DFT results

Crystal & Case & Theory & Substitution energy [eV] \\
\hline
CsCl-type ScAg & Sc-site Ta (TaSc), site fraction 1/16 & PBE & 2.3 \\